With r2SCAN, we obtain for HfCo2Al5(100) [I4/mmm] (slab thickness = 9.8 Å) a work function of 4.5 eV. Calculations on a neutral Se antisite on the Te site (SeTe) (site 4 of 4) in TaWSe2Te2 [P3m1] (pure-element reservoirs, 36-atom supercell) with SCAN+rVV10 (remark: doubtful: it includes the strain energy of another functional's geometry) yield a formation energy of -0.6 eV. Calculations on neutral He in an interstitial position (He_i) in BaMnWO6 [P312] (27-atom supercell) with MS-B86bl yield a total spin moment per cell of 9 μB and a largest single-site spin moment (m_max) of 2.755 μB. Calculations on a neutral Hf vacancy defect (VHf) in HfRh2Zn [P4/mmm] (32-atom supercell) with HSE06 yield an average DOS within approximately ±0.4 eV of the Fermi level of 0.231 states/eV per atom. With HSE06, we obtain for neutral O in an interstitial position (O_i) in Ba4Au3Al [Pmm2] (pure-element reservoirs, 32-atom supercell) (remark: doubtful: it includes the strain energy of another functional's geometry) a formation energy of -4.8 eV. With HSE06, we obtain for a neutral Sb vacancy defect (VSb) (4-fold site) in BaPt2Sb2 [C2/m] (40-atom supercell) an average DOS within approximately ±0.4 eV of the Fermi level of 0.388 states/eV per atom. With HSE06, we obtain for a substitutional Li impurity at the Mg site (LiMg) in Mg2Hf2Ti [I4/mmm] (site fraction 1/10) a ΔE_sub of 0.2 eV. Calculations on Pd4CuSn(010) [C2/m] (slab thickness = 8.6 Å) with r2SCAN yield an average DOS within approximately ±0.2 eV of the Fermi level of 0.399 states/eV per atom. With r²SCAN+SOC, we obtain for a substitutional P impurity at the Ge site (PGe) in CaMgGe [Pnma] (site fraction 1/8) (remark: doubtful: it includes the strain energy of another functional's geometry) a ΔE_sub of -0.6 eV. Calculations on Ca2LaAl9 [C2/m] with r²SCAN+D4 yield an average DOS within approximately ±0.4 eV of the Fermi level of 0.415 states/eV per atom. With N12, we obtain for neutral interstitial Al (Al_i) in Y2Ni3AlSi4 [P-4m2] (30-atom supercell) an average DOS within approximately ±0.4 eV of the Fermi level of 0.308 states/eV per atom. Calculations on a neutral Ca vacancy defect (VCa) in CaRhCu4 [F-43m] (pure-element reservoirs, 24-atom supercell) with PBEsol yield a formation energy of 3.2 eV.